Calculated properties

When NaCl-type GdN is calculated with DFT-r2SCAN, the Fermi-level density of states is 0.029 per eV per atom.

We ran r2SCAN+rVV10 on InGa2UBr8 (P2/m) and found that its ΔH$_{f}$ is -1.02 eV atom⁻¹.

We ran r2SCAN+rVV10 on rhombohedral Ra$_{2}$AsCl (R$\bar{3}$m) and found that its ΔH$_{f}$ is -1.90 eV atom⁻¹.

We ran DFT-r2SCAN on Fe2VSn (Fm-3m) and found that its occupation n_3d per Fe atom is 6.9, its iron 3d band centre (filled states only, Fermi level at zero) is -2.46 eV, its occupation n_3d per V atom is 4.0, its vanadium 3d band centre (filled states only, Fermi level at zero) is -2.12 eV, its occupation n_5s per Sn atom is 1.3 and its tin 5s band centre (filled states only, Fermi level at zero) is -9.22 eV.

When monoclinic BaErAgS$_{3}$ (C2/m) is calculated with DFT-r2SCAN, the ΔE(VB1–VB2) is 0.50 eV.

We ran r2SCAN+rVV10 on triclinic C$_{16}$H$_{12}$BF$_{4}$FeNO$_{2}$ (P$\bar{1}$) and found that its shortest H–C distance is 1.08 angstrom, its shortest C–O distance is 1.15 angstrom, its shortest N–C distance is 1.34 angstrom, its shortest C–C bond length is 1.37 angstrom, its shortest B–F distance is 1.40 angstrom and its shortest Fe–C distance is 1.74 angstrom.

When orthorhombic MgPdAl$_{3}$ (Pnma) is calculated with DFT-r2SCAN, the unsigned quadrupole coupling constant (QCC) of Pd is 60.8 MHz and the highest pure quadrupole resonance frequency of palladium is 16.4 MHz.

We ran DFT-r2SCAN on orthorhombic Cu$_{8}$As$_{2}$P (Immm) and found that its width of the photon-energy range with hyperbolic dispersion is 0.00 eV and its average interband ε₂ between 800 and 2500 nm is 36.

We ran DFT-HSE06 on trigonal Pu$_{2}$H$_{2}$TeSe (P$\bar{3}$m1) and found that its computed minimum direct energy gap is 0.93 eV.

When orthorhombic Zr$_{3}$Zn$_{5}$ (Cmcm) is calculated with DFT-r2SCAN, the unscreened Drude plasma energy is 2.96 eV, the smallest eigenvalue of the unscreened plasma frequency tensor is 2.78 eV, the lowest volume plasmon energy E$_{p}$ is 14.86 eV, the LSPR quality factor −ε′/ε″ (λ = 633 nm) is 0.27, the solar-weighted absorptance of an optically thick sample is 43 % and the light transmittance τ$_{v}$ of a 10 nm layer is 33 %.

We ran DFT-r2SCAN on SrCa3Rh8 (R3m) and found that its shear modulus of elasticity is 46.1 GPa, its Young's modulus E is 124 GPa, its transverse contraction ratio is 0.34, its density is 7.95 g/cm3, its bulk modulus under hydrostatic loading is 131 GPa and its universal anisotropy is 0.11.

When tetragonal Ca$_{2}$PoF$_{2}$ (I4/mmm) is calculated with DFT-r2SCAN, the effective hole mass parallel to the ab plane is 0.29 mₑ.